[PBEsol on HSE06 geometries] hexagonal boron nitride, beryllium–carbon defect pair (Be_B–C_N), at the measured lattice, charge 0, spin 1, about C2v symmetry, nucleus: Be with 2 N at 1.51 Å and 1 C at 1.76 Å, part of the defect, 1.76 Å from the atom with the most spin (remark: the ground state is unsure): isotropic part of the beryllium-9 hyperfine coupling tensor = -3.01 MHz, ⁹Be dipolar HFC constant A_dip (A∥ = A_iso + 2A_dip) = -2.83 MHz, CQ(⁹Be) = -2.51 MHz, spin density integrated over the atom's Voronoi cell = 0.171 electrons
[r2SCAN on HSE06 geometries] C (Fd-3m), Be on C's site next to interstitial C, charge -1, spin 1/2, about C1 symmetry, nucleus: Be with 5 C at 1.59 to 1.82 Å, part of the defect, 1.59 Å from the atom with the most spin (remark: this charge is never the stable one): isotropic part of the beryllium-9 hyperfine coupling tensor = 4.52 MHz, ⁹Be dipolar HFC constant A_dip (A∥ = A_iso + 2A_dip) = -0.95 MHz, CQ(⁹Be) = 1.24 MHz, spin density integrated over the atom's Voronoi cell = 0.006 electrons